r²SCAN predicts that an In atom (bonded to 5 O; 3.34 Å from the defect) at an O vacancy holding two H (charge 0; as two H on metals; the missing O was bonded to 3 In and 1 Zn; nearest metals In at 2.0 Å, In at 2.1 Å, In at 2.4 Å, Zn at 2.7 Å and In at 3.3 Å) in amorphous In-Zn-O with In:Zn = 2:1 (remark: such values missed their lab check, which had only other elements; a learned potential made the glass) has a QCC C_Q for In-115 of -177 MHz and an electric field gradient asymmetry parameter of 0.71. PBEsol on r2SCAN geometries gives Li in an interstitial position in AlCTi$_{2}$ (No. 194) (remark: not checked against measurements; a structure wasn't relaxed in its final electronic state) a dissolution energy of Li, referenced to bulk Li of 1.11 eV. r2SCAN+rVV10//rev-vdW-DF2 gives adsorbed NH$_{3}$ on a molybdenum (321) surface already covered with 1.2 ethylbenzene molecules per square nanometer (1.67 nm² cell, PhEt: ethylbenzene) (remark: the same calculation in rev-vdW-DF2 missed its lab check on clean surfaces; the clean surface's cell may differ in width) a change in adsorption energy relative to the clean surface (positive = weaker binding) of 0.20 eV. DD-r2SCAN predicts that the complex formed by H in an interstitial position and a Zn vacancy defect in wurtzite zinc oxide (No. 186) (overall spin moment 1 μB when the defect charge is 0, 0 μB when it is -1) (remark: such values missed their lab check) has a luminescence band width at 0 K for capture of an electron by the defect with charge 0 of 0.46 eV. LC-ωPBE-D3(BJ)/SMD//B3LYP-D4 gives the aqueous cleavage of the Ge-Si bond of GeH2(SiH3)-SiH3 (a cluster model of SiGe) by HF2⁻ (2 further explicit waters, etchant at 1 mol/L, direct path with no adduct) (remark: this method missed its lab check; ωB97M-V's barriers for Ge and SiGe are far above those from measured etch rates) an overall free-energy barrier ΔG‡ (25 °C, largest climb from the reactants or any earlier minimum) of 168.5 kJ/mol and a common logarithm of the transition-state theory (TST) rate per bond per second in 1 molar etchant at 25 °C of -16.7. r²SCAN predicts that an O atom (bonded to 4 In; 2.78 Å from the defect) at an O vacancy holding one H (charge +1; as H on metal; the missing O was bonded to 4 In; nearest metals In at 2.3 Å, In at 2.4 Å, In at 2.5 Å, In at 2.5 Å and In at 3.0 Å) in amorphous In2O3 (remark: such values missed their lab check; a learned potential made the glass) has a ¹⁷O quadrupole coupling C_Q (eQV_zz/h) of 2.10 MHz and an electric field gradient asymmetry parameter of 0.33. PBEsol ΔSCF on r2SCAN geometries predicts that Ge on Ga's site next to Li on Ga's site in wurtzite GaN (P63mc) (charge -1, atom: Li with 4 N at 2.01 to 2.09 Å, part of the defect) (remark: such values missed their lab check, which had only other elements) has a Li 1s core-level binding energy shift relative to substitutional Li on the Ga site in charge state -2 of 0.50 eV. r2SCAN+rVV10//rev-vdW-DF2 predicts that an adlayer of atomic Ni on Ni/Si-terminated NiSi(010) (axes b < a < c) (surface cell area 1.16 nm²) (remark: not checked against measurements; the surface itself rearranges; lies above a mixture of thinner and denser layers in rev-vdW-DF2; may be far too high, as forms that rebuild the surface were set aside) has an integral formation energy per adsorbate at 13.9 nm⁻², Ni(s) reference of 0.00 eV. r²SCAN predicts that the Cl–vacancy complex in niobium (No. 229) (Cl adjacent to 5 Nb) (remark: not checked against measurements) has an E$_{b}$ of interstitial Cl to the vacancy (no ZPE, E$_{b}$ > 0 for attraction) of 2.59 eV and an interstitial Cl–vacancy binding energy including zero-point energy (positive = attractive) of 2.62 eV. r2SCAN on HSE06 geometries gives the complex formed by W on the Hf site and Sc on the Hf site in monoclinic hafnium oxide (charge 0, spin 1/2, about C1 symmetry, nucleus: O with 1 W at 2.13 Å and 3 Hf at 2.17 to 2.28 Å, 2.13 Å from the atom with the most spin) an eQV_zz/h at the ¹⁷O nucleus of -2.30 MHz and a N↑ − N↓ in the atom's Voronoi cell of 0.041 electrons. PBEsol on r2SCAN+rVV10 geometries predicts that Bi/Sc co-doped CaTiO$_{3}$ perovskite (4 Bi replacing Ca and 4 Sc replacing Ti per 8 f.u.) (single SQS, fully relaxed, space group Cc, pseudocubic a ≤ b ≤ c) (remark: not checked against measurements) has a site-averaged aa component of the O Born effective charge tensor of -2.85 e, an average Z*$_{bb}$(O) of -2.85 e and an avg. O Born effective charge (BEC, cc component) of -2.86 e. LAK with a full core hole on r2SCAN geometries gives an O atom (neighbours In at 2.04 Å (which has 5 O), Zn at 2.06 Å (5 O), Zn at 2.12 Å (4 O), In at 2.13 Å (5 O)) in amorphous In-Zn-O with In:Zn = 1:2 (defect-free, melt-quenched sample 2, broadened by 1 eV, energy scale aligned to the experimental peak of ZnO) (remark: not checked against measurements; a learned potential made the glass) a peak absorption cross section at the oxygen K edge (1st peak out of 5) of 0.87 Mb, a σ$_{abs}$ at O K-edge peak 2 of 5 of 0.95 Mb, a maximum cross-section of the 3rd of 5 peaks in the O K-edge absorption spectrum of 0.83 Mb, an oxygen K-edge X-ray absorption cross section at peak 4 of 5 of 0.44 Mb and an oxygen K-edge X-ray absorption cross section at peak 5 of 5 of 0.39 Mb.